DFT results

Crystal, Case, Method, Remark, Relative energy (on-surface nitrogen taken as zero) [eV]
subsurface N interstitial in Mo(111), "most favorable subsurface site in the 2.15–4.3 Å depth range for the most weakly adsorbed atom at a coverage of 5.8 N atoms per nm² (3 per supercell), the rest left on the surface", RPBE on rescaled rev-vdW-DF2 geometries, the same calculation in rev-vdW-DF2 missed its lab check on pure metals, 1.51
interstitial N atom beneath the Al3Ta(110) surface with Al termination, "3 N* per cell, areal density 4.3 nm⁻², weakest-binding one moved to its minimum-energy site in the first 2.15 Å under the surface, other N* staying adsorbed", r2SCAN+rVV10 on rescaled rev-vdW-DF2 geometries, the same calculation in rev-vdW-DF2 missed its lab check on pure metals, 0.08